First-principles data

TaFe4Rh in #216 by DFT-PBEsol => electronic density of states near the Fermi level (within about 0.4 eV) 1.120 states/eV per atom, spin polarisation in the vicinity of the Fermi level -3.95 %, largest local spin magnetic moment μ_spin 1.693 μ_B
ScTi2Ga4 in #139, neutral Ga monovacancy, 28-atom cell by DFT-r2SCAN => electronic density of states near the Fermi level (within about 0.4 eV) 0.771 states/eV per atom
Nb6Mn5Ru in #71, neutral Mn monovacancy (site 1 of 3), 24-atom cell by HSEsol => electronic density of states near the Fermi level (within about 0.4 eV) 0.340 states/eV per atom
Zr2Ti2Se5Te3 in #1, Bi dopant on a Te site (site 2 of 3), 1 in 9 by MVS => electronic density of states near the Fermi level (within about 0.4 eV) 0.433 states/eV per atom